gas-phase ion-pair formation e⁻ + SiMe(OH)3 → Si(OH)3⁺ + CH3⁻ + e⁻ / PBE0-D3(BJ)//ωB97X-D3(BJ) (remark: not checked against measurements) / Eth (thermochemical, 0 K): 10.87 eV
polar orthorhombic (Pca21) HfO2 with Sr on 3.12% of the cation sites and compensating vacancies on 1.56% of the O sites, fully relaxed Hf31SrO63 supercell, one special quasi-random structure / HSE06 hybrid DFT / εr^S (static, mean): 21.0 / static dielectric constant along the long a axis at fixed strain: 18.8 / εb at fixed strain (static): 22.1 / static relative permittivity εr along the polar c-axis at constant strain: 22.2
bare β-Si3N4(0001), surface Si atom (bonded to 3 N, and to F of the adsorbate; 0.2 Å below the adsorbate-free surface's top heavy atom; one of 3 alike) beside reacted WF6 (split into F4W (on N and Si) and 2 × F (on Si)), coverage 0.67 per nm² / r2SCAN on r2SCAN+rVV10 geometries (remark: the surface is metastable, as it has a lower form; other products may be lower) / Bader charge on Si in the ground state: 3.12 e / Bader charge on Si in the core-hole state, including the charge of the hole: 3.16 e / CLS_max − CLS_min for Si 2p3/2 over like atoms (initial state): 0.29 eV
the aqueous half-reaction [Ce(NH3)(H2O)8]⁴⁺ + e⁻ ⇌ [Ce(NH3)(H2O)8]³⁺ / r2SCAN-D4/SMD//B3LYP-D4 with 12 explicit outer waters (remark: the method's mean absolute error on like measurements is 0.30 V; Ce's f orbital was held fixed, which can move it by several kJ/mol) / E°_red (vs. SHE): 1.29 V